[r²SCAN+rVV10] α-cristobalite SiO2(101) surface with 4.9 single silanol groups per nm², band of the antisymmetric C-H stretch of CH3 bonded to N (the lower in wavenumber of 2 such; 2 modes per cell) at the reacting site after the step O-H* + SiMe2(NMe2)2 → O-SiMe(NMe2)2* + CH4, in-plane cell area of 1.6 nm² (remark: the product may have lower forms): d_avg of the bonds involved in the stretching mode = 1.099 Å, Cartesian spring constant between the bonded atoms along the internuclear axis = 28.0 eV/Å²
[HSE06] Si2N2O (disilicon dinitride oxide) in Cmc21, O_N–V_Si pair, charge 0, spin 1/2, about C1 symmetry, nucleus: Si with 1 O at 1.62 Å and 3 N at 1.70 to 1.89 Å, 3.08 Å from the atom with the most spin (remark: the isotropic part lacks core polarization): ²⁹Si HFC Axx (principal value of smallest magnitude) = -22.3 MHz, ²⁹Si principal hyperfine coupling constant (intermediate in magnitude) = -23.4 MHz, ²⁹Si principal hyperfine coupling constant of largest magnitude = -33.1 MHz
[r²SCAN+rVV10] amorphous SiOCN with 11% H (modelled as Si40O40N18C10H14), one Cl2 molecule, at one cell's lowest site, centred 3.14 Å from the nearest atom of the undisturbed glass, closest contact Cl to N 2.52 Å (remark: not checked against measurements; the glass is a bond-switching model; for the intact gas, which may also react with the glass): incorporation energy E_inc (free-gas reference, negative means bound) = -0.66 eV, zero-point energy correction to the solution energy = 0.02 eV
[HSE06 ΔSCF] nitrided SiO2 layer on the basal faces of 4H-SiC, C atom (bonded to 4 Si at 1.72 to 1.85 Å; 7.1 Å from the defect's centre; 1.8 Å into the 4H-SiC from the interface at the Si face (0001) of 4H-SiC) at interstitial H (charge -1; 5.3 Å into the amorphous SiO2 from the interface at the Si face (0001) of 4H-SiC) in a stack (remark: atoms' shifts narrowly missed their lab check; one small model of the interface; atoms move off their sites): C 1s CLS vs. the same atom with the defect absent = -0.24 eV
[ωB97M-V/C-PCM//B3LYP-D4 with no outer waters and a literature proton hydration energy] dissociation of C3H3O4⁻ into H⁺ and C3H2O4²⁻ in water, ligand, in any protonation state: malonate (remark: the same calculation in ωB97M-V/SMD missed its lab check): dissociation constant (pKa, 25 °C) = 16.3
[r²SCAN+rVV10] β-Si3N4(0001) surface terminated with 6.0 Si-H and 6.0 NH groups per nm², reaction RuO4 → RuO4(H)* (in which the surface's Si-H bond parts, with what it took from the surface in brackets), A = 1.50 nm² per cell: dTS(O–Si) of the bond formed in the reaction = 3.26 Å, dTS(O–H) of the bond formed in the reaction = 1.40 Å, Si–H separation at the saddle point for the bond that breaks = 1.63 Å, lower bound on the imaginary frequency of the transition state = 735 1/cm
[rev-vdW-DF2] reaction Rh(Me-amd)(CO)2(g) → Rh(s) + CH3NC(CH3)NCH2(g) + 2 CO(g) + 1/2 H2(g), Me-amd: N,N'-dimethylacetamidinate (remark: this method missed its lab check, putting depositions too far uphill): reaction energy (electronic) = 2.49 eV, Gibbs free energy of reaction at 200 °C and 1 bar partial pressure of each gas = 0.56 eV, Gibbs free energy of reaction at 300 °C and 1 bar partial pressure of each gas = 0.22 eV, Gibbs free energy of reaction at 400 °C and 1 bar partial pressure of each gas = -0.12 eV
[BEEF-vdW on rev-vdW-DF2 geometries] bare Ru(0001), ordered monolayer of the phosphonic acid C2H7O3P (R-PO(OH)2 → RPO3H* + ½ H2, R = ethyl), 3.17 molecules per nm², 1 per cell (remark: not checked against measurements): reaction energy per molecule relative to the uncoated surface and gas-phase molecules (negative = favorable) = -1.56 eV, substrate workfunction (WF) before SAM deposition = 5.23 eV